First-principles data

Mo((CH3)3CN)2(N(CH3)2)2* → Mo(CH3C(CH2)(CH3)N)((CH3)3CN)(N(CH3)2)2* + H* on Mo(110) with 5.7 CH3/nm² preadsorbed, 1.75 nm² surface supercell
functional: RPBE//rev-vdW-DF2
remark: getting through the layer probably has a higher barrier
energy of the transition state relative to the gas-phase reactant: 5.45 eV

reaction Ru(Me-amd)2(CO)2* → Ru(Me-amd)(CO)2* + Me-amd* on Ru(0001) precovered with 10.1 H per nm², 1.59 nm² cell, Me-amd: N,N'-dimethylacetamidinate
functional: RPBE//rev-vdW-DF2
remark: the search may have missed a lower arrangement of the layer
energy of the transition state relative to the gas-phase reactant: 0.58 eV

N2H4* dissociation to NH2NH* and H* on the Rh(111) surface with 1.9 preadsorbed EtCp ligands per nm², 1.57 nm² surface supercell
functional: RPBE//rev-vdW-DF2
remark: any barrier to entering the layer is left out
energy of the transition state relative to the gas-phase reactant: 0.52 eV

the reaction Si3H8* → SiH3SiH2SiH2* + H* on Si-terminated tetragonal WSi2(112) precovered with 6.4 Br per nm², 1.24 nm² cell
functional: r²SCAN+rVV10//rev-vdW-DF2
remark: the same calculation in rev-vdW-DF2 missed its lab check on clean surfaces' barriers; the layer has a lower arrangement that the search missed; the surface itself rearranges; the layer rearranges into a higher form than its reference, and a lower one may exist; the saddle is mainly another motion than the bond's breaking
energy of the transition state relative to the gas-phase reactant: 0.64 eV